Simulation summary

| formula | symmetry | system | experiment | functional | remark | result |
|---|---|---|---|---|---|---|
| Pd7W | I4/mmm, no. 139 | - | - | r²SCAN | - | a-axis lattice constant 3.931 Å; c-axis length 15.49 Å; crystal density 12.88 g/cm3; average nearest-neighbor distance 2.722 Å |
| Ga2La3Ni4 | C2/m, no. 12 | under biaxial strain of +0.8% in the (100) plane | - | r²SCAN | - | a-axis lattice constant 10.15 Å; unit-cell parameter b 4.252 Å; c-axis length 8.276 Å; crystal density 7.447 g/cm3; average nearest-neighbor distance 2.604 Å; shortest Ni–X distance (X in the first shell) 2.436 Å |
| N2Sc3Y | P63/mmc, no. 194 | - | - | r²SCAN | - | a-axis lattice constant 3.245 Å; c-axis length 22.26 Å; crystal density 4.120 g/cm3; average nearest-neighbor distance 2.396 Å; shortest N–X distance (X in the first shell) 2.207 Å; longest N bond length in the first coordination shell 2.300 Å |
| Al5Co2Ni2Rh | Amm2, no. 38 | under biaxial strain of -1% in the (010) plane | - | r²SCAN | - | a-axis lattice constant 2.818 Å; unit-cell parameter b 4.109 Å; c-axis length 20.25 Å; crystal density 6.701 g/cm3; average nearest-neighbor distance 2.442 Å; shortest Rh–X distance (X in the first shell) 2.491 Å |
| LuNiIn2 | Cmcm | +2.4% biaxial strain in the (001) plane | - | r²SCAN | - | a-axis lattice constant 4.343 Å; unit-cell parameter b 10.50 Å; c-axis length 7.128 Å; crystal density 9.467 g/cm3; average nearest-neighbor distance 2.694 Å; shortest In–X distance (X in the first shell) 2.630 Å |
| PbCd3SeTe3 | Pmm2 | +1% biaxial strain in the (001) plane | - | HSE06 | - | a-axis lattice constant 4.757 Å; unit-cell parameter b 9.345 Å; c-axis length 6.611 Å; crystal density 5.685 g/cm3; average nearest-neighbor distance 2.801 Å; shortest Se–X distance (X in the first shell) 2.699 Å |
| CdMnTe2 | R3m, no. 160 | - | - | r²SCAN | not the ground state | a-axis lattice constant 4.578 Å; c-axis length 22.28 Å; crystal density 5.205 g/cm3; average nearest-neighbor distance 2.770 Å |
| Al4Fe3Mn2 | P-3m1, no. 164 | - | - | PBEsol | - | a-axis lattice constant 4.077 Å; c-axis length 7.407 Å; crystal density 6.002 g/cm3; average nearest-neighbor distance 2.392 Å; shortest Al–X distance (X in the first shell) 2.415 Å; longest Al bond length in the first coordination shell 2.884 Å |
| PSeU | P4/nmm, no. 129 | [001] axis strained uniaxially by +0.8% | unstrained PSeU (ZrSiS type, P4/nmm): a = 3.951, c = 8.185 Å | PBEsol | - | a-axis lattice constant 3.818 Å; c-axis length 8.157 Å; crystal density 9.720 g/cm3; average nearest-neighbor distance 2.790 Å; shortest U–X distance (X in the first shell) 2.836 Å; longest U bond length in the first coordination shell 3.062 Å |
| SnTeS4 | P-1 | -0.5% biaxial strain in the (100) plane | - | r2SCAN+D3(BJ) | - | a-axis lattice constant 8.239 Å; unit-cell parameter b 8.223 Å; c-axis length 9.727 Å; crystal density 4.353 g/cm3; average nearest-neighbor distance 2.545 Å; shortest Te–X distance (X in the first shell) 2.527 Å |
| body-centered cubic V | - | - | a = 3.025 Å (bcc), density = 6 g/cm³ (bc cubic, 293 K) | r²SCAN | - | a-axis lattice constant 2.987 Å; crystal density 6.347 g/cm3; average nearest-neighbor distance 2.587 Å; shortest V nearest-neighbor distance 2.587 Å |
| Sc2GeSe4 | C2/m | - | - | HSE06 | - | a-axis lattice constant 14.61 Å; unit-cell parameter b 3.885 Å; c-axis length 6.730 Å; crystal density 4.619 g/cm3; average nearest-neighbor distance 2.689 Å |